DFT results

With MACE-MPA-0 (machine-learned potential), we obtain for Ga4NP2Sb in #156 a heat of formation of -0.13 eV/atom. With hybrid DFT (HSE06), we obtain for TiPH in F-43m a heat of formation of -0.17 eV/atom. With PET-OMAD-S (machine-learned potential), we obtain for BaMg4Ga2Si in P4/mmm a heat of formation of -0.26 eV/atom. Calculations on La3In2Ga in #164 with DFT (r2SCAN) yield a heat of formation of -0.62 eV/atom. Calculations on W2Ni4Al3Ge3 in #139 with DFT-PBEsol yield a heat of formation of -0.15 eV/atom. Calculations on Zn3InAlSe5S in #146 with optB88-vdW yield a heat of formation of -0.77 eV/atom. Calculations on ZnHfN2 in #122 with DFT (LDA) (remark: doubtful: it includes the strain energy of another functional's geometry) yield a heat of formation of -1.22 eV/atom. Calculations on ordered Sr2TeBr1.5Cl0.5 in #8 with r2SCAN+rVV10 yield a heat of formation of -2.41 eV/atom. Calculations on Hf4CO3 in #221 with hybrid DFT (HSE06) yield a heat of formation of -1.83 eV/atom. Calculations on Sn2C3Si3 in #160 with revTPSS (remark: doubtful: it includes the strain energy of another functional's geometry) yield a heat of formation of 1.06 eV/atom. With DFT-PBEsol, we obtain for Ti5Nb in #189 a heat of formation of 0.06 eV/atom. With hybrid DFT (HSE06), we obtain for RhCu in #166 a heat of formation of 0.07 eV/atom.